First-principles data

trigonal ZrPtS3Te (space group P3m1) by r²SCAN+rVV10 => atomic volume 22.7 Å^3/atom
wolframite-type zinc tungstate, uniaxial strain ε = +1.2% along [001] by r2SCAN (remark: without LO-TO splitting) => highest optical phonon frequency at Γ 900 1/cm [measured: unstrained ZnWO4 (wolframite, P2/c): highest zone-centre phonon = 906.9 cm⁻¹ (highest Raman-active mode (Ag); infrared modes not listed, Raman spectroscopy)]
monoclinic Pt3TeS5 (space group Cm) by rev-vdW-DF2 => density of states within about 0.2 eV of the Fermi energy 0.112 states/eV per atom
LiPdIn2 (space group Fm-3m) by PBEsol (remark: without LO-TO splitting) => highest optical phonon frequency at Γ 314 1/cm
2H-ScCuO2, uniaxial strain ε = +1% along [0001] by r2SCAN => average strain perpendicular to the loading direction -0.346 %
CrCu3 (space group Pm-3m) by HSE06 => theoretical band-gap energy 0.00 eV
tetragonal LiSr2AuO4 (space group P4/mmm) by HSE03+SOC => electron effective mass 0.35 m_e
hexagonal Ga2TeS (space group P6_3mc) by rVV10 => minimum optical phonon frequency ω_min at the Γ point (imaginary modes negative) 17.13 1/cm